We ran DFT-r2SCAN on the (1-11) surface of Ba8Cu8O19 in P1 and found that its surface energy is 0.74 J/m².

We ran DFT-r2SCAN on the (110) facet of intermetallic SrAu$_2$Zn$_9$ in I4$_1$/amd and found that its surface energy is 1.00 J/m².